{"compound": "4H-SiC", "space_group": "P63mc", "system": "interstitial Ru, 4H polytype, charge -1, spin 1/2, about C1 symmetry, nucleus: Si with 4 C at 1.86 to 2.00 Å and 1 Ru at 2.29 Å, 2.29 Å from the atom with the most spin", "method": "HSE", "Voronoi spin population of the atom [electrons]": 0.004, "atomic s spin population ρs (PAW sphere) [electrons]": -0.002, "integrated p spin density inside the atomic PAW sphere [electrons]": -0.005, "integrated d spin density inside the atomic PAW sphere [electrons]": 0.004}
{"compound": "m-HfO₂", "system": "Rh interstitial, charge 0, spin 1/2, about C1 symmetry, nucleus: Hf with 7 O at 2.04 to 2.24 Å, 4.05 Å from the atom with the most spin", "method": "DD-PBE0 on HSE06 geometries", "remark": "this charge is never the stable one", "Voronoi spin population of the atom [electrons]": 0.006}
{"compound": "hexagonal La₂O₃", "system": "Al substitutional on La neighboring an O vacancy defect, charge +1, spin 1/2, on the O site with 6 La at a mean 2.73 Å, about Cs symmetry, nucleus: La with 6 O at 2.32 to 2.70 Å, 4.15 Å from the atom with the most spin, mean of 2 alike", "method": "PBEsol on HSE06 geometries", "Voronoi spin population of the atom [electrons]": 0.106}
{"compound": "hafnon (HfSiO₄)", "system": "Si-on-Hf antisite defect neighboring a Si-on-Hf antisite defect, charge +2, spin 1, about C1 symmetry, nucleus: Si with 4 O at 1.60 to 1.71 Å, part of the defect, 7.06 Å from the atom with the most spin", "method": "PBEsol on HSE06 geometries", "Voronoi spin population of the atom [electrons]": 0.000}
{"compound": "zinc-blende GaP", "system": "As substitutional on Ga, charge -1, spin 1/2, about C3v symmetry, nucleus: P with 4 Ga at 2.35 to 2.36 Å, 5.39 Å from the atom with the most spin, mean of 3 alike", "method": "HSE", "Voronoi spin population of the atom [electrons]": 0.012, "atomic s spin population ρs (PAW sphere) [electrons]": 0.002, "integrated p spin density inside the atomic PAW sphere [electrons]": 0.004}
{"compound": "ordered Hf₀.₅Zr₀.₅O₂", "space_group": "Pc", "system": "Mg substitutional on Hf neighboring a Si substitutional on Hf, polar orthorhombic phase, Hf and Zr in alternate (001) planes, charge -1, spin 1/2, about C1 symmetry, nucleus: Zr with 7 O at 2.10 to 2.22 Å, 2.15 Å from the atom with the most spin", "method": "r2SCAN on HSE06 geometries", "remark": "this charge is never the stable one", "Voronoi spin population of the atom [electrons]": -0.009}
{"compound": "corundum (Al₂O₃)", "system": "Ni substitutional on Al, charge -2, spin 1/2, about C1 symmetry, nucleus: Ni with 4 O at 1.97 to 2.24 Å, part of the defect and with the most spin", "method": "PBEsol on HSE06 geometries", "Voronoi spin population of the atom [electrons]": 0.900}
{"compound": "diamond cubic Si", "space_group": "Fd-3m", "system": "Au on Si's site next to interstitial Cr, charge -1, spin 2, about Cs symmetry, nucleus: Si with 4 Si at 2.31 to 2.36 Å, 4.8 Å from the atom with the most spin, mean of 2 alike", "method": "PBEsol on HSE06 geometries", "remark": "not a gapped ground state in this method; sensitive to the k-mesh", "Voronoi spin population of the atom [electrons]": 0.032}
{"compound": "monoclinic ZrO₂", "space_group": "P2₁/c", "system": "Hf substitutional on Zr neighboring a Mg substitutional on Zr, charge -1, spin 1/2, about C1 symmetry, nucleus: Hf with 7 O at 2.05 to 2.23 Å, part of the defect, 2.23 Å from the atom with the most spin", "method": "DD-PBE0 on HSE06 geometries", "remark": "this charge is never the stable one", "Voronoi spin population of the atom [electrons]": -0.012}